{"compound": "CuMg2O3", "space_group": "Immm", "system": "(010) surface", "method": "r2SCAN+U+rVV10", "E_surf [J/m²]": 1.13}